HSE06 on r²SCAN geometries run on amorphous mixed oxide of indium, gallium and zinc in the atomic proportions 1:1:4, In atom (with a share of the trapped electrons; neighbours O at 2.04, 2.10 and 2.16 Å; nearest metal In at 2.77 Å; 2.69 Å from the defect) at interstitial H (charge -1; as a hydroxyl; nearest metals Zn at 2.5 Å, Zn at 2.5 Å, In at 2.7 Å, Zn at 2.7 Å and Zn at 2.8 Å) (remark: such values missed their lab check, which had only other elements; a learned potential made the glass; metals trap two of the electrons, and in HSE06 such forms are almost never as stable as charge +1; includes a lasting rearrangement of the glass) finished: ¹¹⁵In quadrupole coupling C_Q (eQV_zz/h) = -309 MHz, asymmetry ηQ of the quadrupole coupling tensor = 0.78